## cubic BaNbO3, -3% biaxial strain in the (001) plane
TPSS results
density of states within about 0.2 eV of the Fermi level: 0.228 states/eV per atom

## Hf2W (space group Cmmm)
PBEsol results
density of states within about 0.2 eV of the Fermi level: 1.329 states/eV per atom

## CdAl2CGe (space group P3m1), on the lattice of ZnAl2CGe
PBEsol results
density of states within about 0.2 eV of the Fermi level: 0.472 states/eV per atom

## SnGe (space group P-6m2), +2% biaxial strain in the (11-20) plane
LAK results
density of states within about 0.2 eV of the Fermi level: 0.011 states/eV per atom

## TaSi4C5 (space group P3m1)
PBE results
density of states within about 0.2 eV of the Fermi level: 0.223 states/eV per atom

## BaLaFe2O6 (space group Fm-3m)
PBE results
density of states within about 0.2 eV of the Fermi level: 0.313 states/eV per atom
spin polarisation near the Fermi level: -46.05 %
largest spin moment on one atom: 2.724 μB

## Sr2CuO2Br2 (space group I4/mmm), +2.4% biaxial strain in the (100) plane
PBE+D4 results
density of states within about 0.2 eV of the Fermi level: 0.137 states/eV per atom
energy relative to the unstrained cell: 5.343 meV/atom
mean in-plane stress, positive in tension: 1.732 GPa

## MoRu (space group P-6m2)
r2SCAN results
density of states within about 0.2 eV of the Fermi level: 0.854 states/eV per atom
mean Fermi velocity: 5.260 10⁵ m/s

## ZrPb (space group Pm-3m), on the lattice of LiPb
LDA results
density of states within about 0.2 eV of the Fermi level: 1.371 states/eV per atom

## Co4HfZrSi4 (space group Cmmm)
PW91 results
density of states within about 0.2 eV of the Fermi level: 0.541 states/eV per atom

## Pt3Ni2Ge2Si3 (space group Cmmm), at 4 GPa
LDA results
density of states within about 0.2 eV of the Fermi level: 0.411 states/eV per atom

## Mg4In2SbAs (space group P4/mmm), on the lattice of Li4In2SbAs
PBEsol results
remark: doubtful
density of states within about 0.2 eV of the Fermi level: 0.431 states/eV per atom

## Au2Ag (space group P6_3/mmc), on the lattice of Au2In
WC results
density of states within about 0.2 eV of the Fermi level: 0.276 states/eV per atom

## CuInSn (space group I4mm)
PBE results
density of states within about 0.2 eV of the Fermi level: 0.443 states/eV per atom

## HAsTe3 (space group R-3)
vdW-DF results
density of states within about 0.2 eV of the Fermi level: 0.604 states/eV per atom

## fluorite-type CoSi2 (space group Fm-3m)
PBE results
density of states within about 0.2 eV of the Fermi level: 0.350 states/eV per atom
mean Fermi velocity: 7.363 10⁵ m/s
shear modulus (Hill average): 66.18 GPa
Young's modulus (Hill average): 176.8 GPa
elastic constant C11: 238.0 GPa
elastic constant C12: 149.5 GPa
experiment: Young's modulus 160 GPa, C11 225 GPa (single crystal, 298 K, ultrasonic), C12 138 GPa (single crystal, 298 K, ultrasonic)

## ReCoSi2 (space group P2_1)
PBE results
density of states within about 0.2 eV of the Fermi level: 0.412 states/eV per atom

## tantalum disulfide, sheet
r2SCAN results
density of states within about 0.2 eV of the Fermi level: 0.736 states/eV per atom
mean in-plane Young's modulus of the sheet: 112.0 N/m

## Mo2WN3 (space group P-6m2)
r2SCAN results
density of states within about 0.2 eV of the Fermi level: 0.547 states/eV per atom

## NbRhCoAg (space group Pmmm)
LDA results
density of states within about 0.2 eV of the Fermi level: 0.242 states/eV per atom
mean Fermi velocity: 3.788 10⁵ m/s

## Nb2CN (space group P4/mmm), +4.5% shear strain between [001] and [110]
optB88-vdW results
remark: doubtful: the differences between the cells may be largely numerical noise or rounding
density of states within about 0.2 eV of the Fermi level: 0.464 states/eV per atom

## WGeSi (space group I4mm), +3% biaxial strain in the (001) plane, other dimensions held
PBEsol results
density of states within about 0.2 eV of the Fermi level: 0.157 states/eV per atom
mean Fermi velocity: 4.575 10⁵ m/s
energy relative to the unstrained cell: 38.09 meV/atom
mean in-plane stress, positive in tension: 13.43 GPa

## Ta2GaAl (space group Pmmm)
PBE results
density of states within about 0.2 eV of the Fermi level: 0.388 states/eV per atom
mean Fermi velocity: 5.758 10⁵ m/s

## HfMoSe3Te (space group P3m1), +3% biaxial strain in the (0001) plane
PBE results
density of states within about 0.2 eV of the Fermi level: 0.324 states/eV per atom

## TiS (space group P63/mmc), +1.6% uniaxial strain along [0001], other dimensions held
PBEsol results
density of states within about 0.2 eV of the Fermi level: 0.526 states/eV per atom
energy relative to the unstrained cell: 2.802 meV/atom
uniaxial stress, positive in tension: 5.102 GPa

## MgSc (space group Pm-3m)
rev-vdW-DF2 results
density of states within about 0.2 eV of the Fermi level: 1.258 states/eV per atom
mean Fermi velocity: 3.105 10⁵ m/s

## VSSe, sheet, on the lattice of TiSSe
PBEsol results
remark: doubtful
density of states within about 0.2 eV of the Fermi level: 0.437 states/eV per atom
spin polarisation near the Fermi level: 46.19 %

## alpha-titanium(III) oxide, -1% biaxial strain in the (10-10) plane
PBE results
remark: doubtful
density of states within about 0.2 eV of the Fermi level: 0.399 states/eV per atom

## Sr2RuTaO6 (space group P4/mmm), -0.8% biaxial strain in the (001) plane
r2SCAN results
density of states within about 0.2 eV of the Fermi level: 0.177 states/eV per atom
spin polarisation near the Fermi level: -81.36 %
largest spin moment on one atom: 0.814 μB
energy relative to the unstrained cell: 2.630 meV/atom
mean in-plane stress, positive in tension: -3.857 GPa

## CaCuNiP2 (space group I-4m2), on the lattice of CaAgNiP2
PBE results
density of states within about 0.2 eV of the Fermi level: 0.302 states/eV per atom

## ZrVSiGe (space group Pmm2), +2.4% biaxial strain in the (001) plane, other dimensions held
rSCAN results
density of states within about 0.2 eV of the Fermi level: 0.822 states/eV per atom

## Te (space group C2/m)
PBE results
remark: doubtful
density of states within about 0.2 eV of the Fermi level: 0.312 states/eV per atom